Compound; Space group; System; Theory; Remark; Result
GaN; -; substitutional B on the Ga site paired with substitutional Mn on the Ga site (B_Ga–Mn_Ga), charge -1, spin 5/2, about C1 symmetry, nucleus: Ga with 4 N at 1.91 to 1.96 Å, 3.25 Å from the atom with the most spin; DD-PBE0 on HSE06 geometries; the isotropic part lacks core polarization; "⁶⁹Ga isotropic hyperfine coupling 10.1 MHz; dipolar hyperfine coupling T(⁶⁹Ga) (A∥ = A_iso + 2T) 0.60 MHz"
polar orthorhombic ZrO2 with Ce substituting for 12.5% of the cations; -; (001) film at +2% biaxial strain, one quasi-random Zr28Ce4O64 cell; r2SCAN+rVV10; -; mean of the two in-plane normal stresses (positive in tension) 7.4 GPa
amorphous phase of In-Ga-Zn-O with 3:2:1 cation stoichiometry; -; "O atom (bonded to 2 In and 1 Ga; 3.26 Å from the defect) at an O vacancy holding one H (charge +1; as H on metal; the missing O was bonded to 3 In; nearest metals In at 2.0 Å, In at 2.5 Å, In at 3.2 Å, In at 3.3 Å and Ga at 3.5 Å)"; r²SCAN; "such values missed their lab check; a learned potential made the glass; the sign means little, as η is near 1"; "¹⁷O QCC (C_Q) 5.11 MHz; EFG asymmetry parameter η 0.94"
WC; #187; WC-type structure, in biaxial tension in (0001), equal strains in the plane, free along its normal; r²SCAN; past the first instability in r2SCAN; "strain energy at 16% biaxial strain 1028.0 meV per atom; strain energy at 18% biaxial strain 1237.3 meV per atom; strain energy at 20% biaxial strain 1450.6 meV per atom; strain energy at 22% biaxial strain 1661.5 meV per atom"